[DFT (PBEsol)] SnGe₆ (space group R3̄m), Hᵢ (q = 0) center, 42-site supercell: density of states within about 0.4 eV of the Fermi energy = 0.119 states/eV per atom
[HISS] SrScPd2Al (space group I-4m2), neutral Sr interstitial, 25-atom cell: density of states within about 0.4 eV of the Fermi energy = 0.521 states/eV per atom
[DFT (r2SCAN)] Mo₅Ta₃ (space group I4mm), Mo_Ta (q = 0) center (next to 10 Mo and 4 Ta), 32-site supercell: density of states within about 0.4 eV of the Fermi energy = 0.491 states/eV per atom
[rev-vdW-DF2] CdSnS2 (space group P4/mmm), neutral Sn vacancy, 32-atom cell: density of states within about 0.4 eV of the Fermi energy = 0.213 states/eV per atom
[HSE03] Zr5Pb3O (space group P63/mcm), Cl substituting for O, 1 in 4: density of states within about 0.4 eV of the Fermi energy = 0.455 states/eV per atom
[r2SCAN+D3(BJ)] Hf5S2Se6Te2 (space group P3m1), neutral O interstitial, 45-atom cell: density of states within about 0.4 eV of the Fermi energy = 0.169 states/eV per atom
[r2SCAN+rVV10] TiHfTe₄ (space group P2/m), Lu_Hf center, site fraction 1/4: density of states within about 0.4 eV of the Fermi energy = 0.280 states/eV per atom
[DFT (PBEsol)] Pd2In3 (space group P-3m1), Cu substituting for In (11-fold site), 1 in 18: density of states within about 0.4 eV of the Fermi energy = 0.322 states/eV per atom
[GAM] GaInSe₂ (space group P4/mmm): density of states within about 0.4 eV of the Fermi energy = 0.468 states/eV per atom
[hybrid DFT (HSE06)] WNi7 (space group P-6m2): density of states within about 0.4 eV of the Fermi energy = 0.562 states/eV per atom
[DFT (PBEsol)] Pd₆ScLa (space group P4/mmm), V_La (q = 0) center, 32-site supercell: density of states within about 0.4 eV of the Fermi energy = 0.695 states/eV per atom
[MS-B86bl] Ir₆MnTi₅ (space group P2/m), Ta_Ti center (next to 8 Ir and 4 Ti), site fraction 1/10 (remark: not the ground state): density of states within about 0.4 eV of the Fermi energy = 0.653 states/eV per atom, spin polarization near the Fermi level = -8.10 %, total magnetic moment per cell = 8.411 μ_B, largest on-site spin moment = 3.794 μ_B